First-principles data

According to optB88-vdW//rev-vdW-DF2, the reaction Ir(hfac)(CO)2(g) + chd(g) → Ir(s) + 7/6 C6H6(g) + 2 CF3CHO(g) + 2 CO(g) (chd: 1,3-cyclohexadiene, hfac: hexafluoroacetylacetonate) (remark: this method missed its lab check, putting depositions too far uphill) has a reaction energy from total electronic energies of 1.83 eV, a reaction free energy at 200 °C with each gas at 1 bar of -0.90 eV, a reaction free energy at 300 °C with each gas at 1 bar of -1.41 eV and a reaction free energy at 400 °C with each gas at 1 bar of -1.92 eV.
According to optB88-vdW//rev-vdW-DF2, the reaction 1/2 [NiCl2]2(g) + chd(g) → Ni(s) + C6H6(g) + 2 HCl(g) (chd: 1,3-cyclohexadiene) (remark: this method missed its lab check, putting depositions too far uphill) has a reaction energy from total electronic energies of -0.97 eV, a reaction free energy at 200 °C with each gas at 1 bar of -1.88 eV, a reaction free energy at 300 °C with each gas at 1 bar of -2.03 eV and a reaction free energy at 400 °C with each gas at 1 bar of -2.19 eV.
According to r2SCAN+rVV10//rev-vdW-DF2, the reaction Ru(Me-amd)2(CO)2(g) + 10/3 O3(g) → Ru(s) + 6 CO2(g) + 4 HCN(g) + 7 H2(g) (Me-amd: N,N'-dimethylacetamidinate) (remark: this method missed its lab check, putting depositions too far uphill) has a reaction energy from total electronic energies of -17.49 eV, a reaction free energy at 200 °C with each gas at 1 bar of -26.98 eV, a reaction free energy at 300 °C with each gas at 1 bar of -28.63 eV and a reaction free energy at 400 °C with each gas at 1 bar of -30.28 eV.
According to RPBE//rev-vdW-DF2, the reaction Rh(hfac)(CO)2(g) + 5/2 O2(g) → Rh(s) + 5/2 CF2O(g) + 2 CO2(g) + 5/2 CO(g) + HF(g) (hfac: hexafluoroacetylacetonate) (remark: this method missed its lab check, putting depositions too far uphill) has a reaction energy from total electronic energies of -9.02 eV, a reaction free energy at 200 °C with each gas at 1 bar of -12.56 eV, a reaction free energy at 300 °C with each gas at 1 bar of -13.24 eV and a reaction free energy at 400 °C with each gas at 1 bar of -13.92 eV.